DFT results

Crystal & Symmetry & Method & Refractive index in the long-wavelength limit & ε$_{inf}$ & n at 589 nm & Long-wavelength birefringence & Birefringence value (Δn) at λ = 589 nm & E$_{onset}$ (direct absorption, α = 1/μm) [eV] \\
\hline
TlSr$_{2}$AtO$_{6}$ & R3, #146 & r2SCAN shifted to the HSE06 gap + SOC & 2.50 & 6.24 & 3.15 & 0.046 & 0.099 & 2.29 \\